First-principles data

* HfNbTaTiC4 (P-1), -0.8% biaxial strain in the (100) plane: DFT (PBEsol) volume 10.9 Å³ per atom
* HgF (I4/mmm): DFT-LDA calculated band gap 1.70 eV
* Ta₇Si (I4/mmm): MACE-MPA-0 (machine-learned potential) volume 17.4 Å³ per atom
* FeCo4Pt (P6/mmm), +1.5% shear strain between [0001] and [11-20]: hybrid DFT (HSE06) density of states within about 0.2 eV of the Fermi level 0.317 states/eV per atom, spin polarisation near the Fermi level -33.14 %, largest spin moment on one atom 3.335 μB
* P2S3 (P21/c): r2SCAN+D3(BJ) mean distance from the P site to its 3 nearest neighbours 2.130 Å
* BiSb₃Se₆ (C2/c): DFT (r2SCAN) (remark: doubtful: it includes the strain energy of another functional's geometry) energy of formation -0.01 eV per atom
* TaRhGa (Pnma), cell parameters taken from ScRhGa: hybrid DFT (HSE06) density of states within about 0.4 eV of the Fermi level 0.491 states/eV per atom
* W₂Mo₂CrN₅ (P3m1), P = 15 GPa: DFT (PBEsol) volume 9.3 Å³ per atom